Computed values

layered hexagonal MoMgN2 by DFT-HSE06 => calculated min. direct gap 2.38 eV